First-principles data

Task: estimate the an independent-particle absorption spectrum (r2SCAN, shifted to HSE06's gap) result for delafossite ScCuO2 (R-3m, No. 166).
Answer: birefringence at 589 nm 0.201, refractive index at 589 nm 2.30 and calculated height of the onset of absorption above the band gap 0.05 eV

Task: estimate the an independent-particle absorption spectrum (r2SCAN+rVV10, shifted to HSE06's gap) result for ZnLaSbO (P4/nmm, No. 129).
Answer: birefringence at 589 nm 0.469, refractive index at 589 nm 3.82 and calculated height of the onset of absorption above the band gap 1.47 eV